Simulation summary

1. Ba7Ga4Sb9 (Pmmn), (010) surface, ending in Ba over Sb and 2 Sb: r²SCAN+rVV10 vertical relaxation of surface barium (negative towards the centre of the slab) -0.41 Å
2. RbV<sub>3</sub>O<sub>8</sub>(0 1 0) surface (P2<sub>1</sub>/m), terminated by O (out of VO), with V (out of VO), O, O, RbVO<sub>2</sub>, O, O and VO beneath: r2SCAN meta-GGA vertical relaxation of surface oxygen (negative towards the centre of the slab) -0.20 Å
3. Zr<sub>3</sub>Se(1 0 0) surface (P4<sub>2</sub>/n), Zr-terminated, with Se beneath: r2SCAN meta-GGA vertical relaxation of surface zirconium (negative towards the centre of the slab) -0.16 Å
4. Y11Ni4In9 (Cmmm), (100) surface, ending in 2 In (out of Ni2In2) over half a plane of Y, Y, 2 Ni (out of Ni2In2) and 2 In: r2SCAN meta-GGA vertical relaxation of surface indium (negative towards the centre of the slab) -0.19 Å